First-principles data

crystal; symmetry; system; method; remark; result; measured
tetragonal Ga2Te3; I41md; -; PBEsol; -; hole conductivity effective mass (directional harmonic mean) 0.286 m₀; Ga2Te3 (α, cubic, F-43m): hole mass 0.23 m_e
monoclinic NbVO4; P21/m; -; PBEsol; -; E_f -2.49 eV/atom; -
cubic AlZnAgPd; F-43m; -; r2SCAN; -; "density 8.594 g/cc; mean nearest-neighbour (NN) spacing 2.680 Å; length of lattice vector a 6.188 Å; mean bond length between the Al site and its 8 nearest neighbours 2.680 Å"; -
trigonal WAlLaO6; P312; -; GAM; -; E_f -2.36 eV/atom; -
monoclinic BiFeTe; P21/c; -; PET-OMat-S (machine-learned potential); -; "isotropic shear modulus μ (Hill approximation) 52.36 GPa; Young's modulus (Voigt–Reuss–Hill average) 131.2 GPa; isotropic Poisson ratio (VRH) 0.253; longitudinal acoustic velocity (polycrystalline average) 3.997 km s⁻¹; isotropic aggregate V_S 2.298 km s⁻¹; Debye characteristic temperature from elastic data 271.6 K"; -
V2TaGe6; C222; -; HSE06; -; DOS near E_F (about ±0.2 eV) 0.354 states/eV per atom; -
tetragonal Nb4Si3; I4/mmm; -; r2SCAN; -; DOS near E_F (about ±0.2 eV) 0.578 states/eV per atom; -
orthorhombic SnInLaCa; Amm2; -; PBEsol; -; "isotropic aggregate V_S 2.132 km s⁻¹; Debye characteristic temperature from elastic data 226.2 K"; -
trigonal PtCo; P-3m1; -0.5% (0001) biaxial strain; PBEsol; -; "length of lattice vector a 2.646 Å; lattice parameter c 8.563 Å; density 16.25 g/cc; mean nearest-neighbour (NN) spacing 2.503 Å; shortest Co–X distance (X in the first shell) 2.394 Å; first-shell Co bond distance (max.) 2.646 Å"; unstrained PtCo (phase not stated): density 15.74 g/cm³ (annealed, partially ordered)
monoclinic CdBaGeS4; P21/m; -; WC+SOC; -; calculated VBM–CBM gap 1.79 eV; CdBaGeS4 (orthorhombic, Fdd2): band gap 2.58 eV
orthorhombic AlGa3PSb3; Pmm2; -; r2SCAN; -; V/N 26.6 Å³ per atom; -
rhombohedral Cu4GeTe5; R-3m; -; r²SCAN+rVV10; doubtful; DOS near E_F (about ±0.2 eV) 0.536 states/eV per atom; -
orthorhombic RuTa5; Cmmm; -; RPA@r²SCAN; -; E_f -0.18 eV/atom; -
tetragonal Al2Ir2FeMnNb2; P-4m2; -; HISS; doubtful: the cells may be in different spin or electronic states, so their differences needn't come from the stated change; calculated VBM–CBM gap 0.00 eV; -
rhombohedral Sn2Se3; R-3m; -; r²SCAN+rVV10; -; wavenumber of the lowest-lying optical phonon at the Brillouin zone centre (negative if imaginary) 17.69 cm⁻¹; -
monoclinic C3Br3N3; C2/c; same cell size and shape as C3Cl3N3; r²SCAN50+SOC; -; calculated lowest direct band-gap energy E_dir 7.101 eV; -